DFT results

Q: What does r2SCAN give for CuAgIn2Te4 (Pm)?
A: The ρ_calc is 5.854 g cm⁻³, the average nearest-neighbor distance ⟨dNN⟩ is 2.683 Å, the mean nearest-neighbour (NN) distance of silver for a coordination number of 4 is 2.780 Å and the mean nearest-neighbour (NN) distance of copper for a coordination number of 4 is 2.598 Å.